Calculated properties

formula & space group & theory & permittivity at 633 nm (ε1) & permittivity at 633 nm (ε2) \\
\hline
Fr2TlBr4 & I4/mmm & r2SCAN+rVV10 & 3.5 & 0.89 \\
PtSc4Se2S & P2/m & r²SCAN & 2.8 & 9.3 \\
Nb2NiTe6 & C2/m & r2SCAN+rVV10 & 7.5 & 14 \\
Sr2NiIn2Sn4 & I4/mmm & r²SCAN & -15 & 23 \\
LaMg3Ga2 & C2/m & r²SCAN & -2.2 & 26 \\
NaCl3 & Pm-3n & r²SCAN & -5.2 & 1.5 \\
VB3 & R-3m & r²SCAN & -3.7 & 15 \\
Y2Pt2Ag & P4/mbm & r²SCAN & -3.3 & 9.8 \\